- tetragonal Zn7STe6 (I-4m2): Stillinger-Weber (force field) atomic volume 27.0 A^3/atom
- rhombohedral KNaBa2Br6 (R3): HSE06 atomic volume 40.3 A^3/atom
- trigonal HfMo2Se2Te4 (P3m1): r2SCAN+rVV10 atomic volume 26.2 A^3/atom
- Hf5P4 (I4/m): PBEsol atomic volume 20.4 A^3/atom